DFT results

With rev-vdW-DF2, we obtain for Ti(cyclo[CCHCHCHCHCH])(C6H6) adsorbed on Si/Ti-terminated Ti5Si3(0001) (remark: the program warned about an electronic state) a smallest bond length between Ti of the adsorbate and Si of the surface of 2.52 Å, a shortest titanium-titanium bond from adsorbate to surface of 2.67 Å, a smallest bond length between C of the adsorbate and Ti of the surface of 2.22 Å, a smallest bond length between C of the adsorbate and Si of the surface of 1.99 Å, a smallest bond length between H of the adsorbate and Ti of the surface of 2.14 Å and a longest intra-adsorbate Ti-C bond length of 2.50 Å. Calculations on the reactant complex of the gas-phase ligand exchange TaCp(CO)4 + AlH3 → TaH(CO)4 + AlH2Cp (singlet) with r²SCAN-D4//ωB97X-D3(BJ) (remark: not checked against measurements) yield a 298 K enthalpy referenced to the isolated reactants of -44.0 kJ mol⁻¹.